First-principles data

Within HSE06 on r2SCAN geometries, Mo-doped In2O3 (Ia-3, 9.5×10²⁰ cm⁻³, 3.12% of In sites substituted) (periodic supercell, dopant charge state q = 0, site next to 6 O, undoped r2SCAN cell parameters, site point group -3, SOC not included) (remark: not checked against measurements; another form is close in energy, and other methods may prefer it) is found to have a doping-induced valence band edge shift (aligned at the host cores) of -0.022 eV, a spectral weight P_Km(k) of the valence band edge state of 92 %, a percentage contribution of molybdenum to the valence band maximum (VBM) of 0.2 %, a valence band edge spin splitting (minority minus majority) of 0.016 eV, a CBM energy of the doped crystal relative to the pristine CBM, after alignment at the host cores of 0.114 eV and a retained spectral weight at the conduction band minimum (CBM) of 84 %.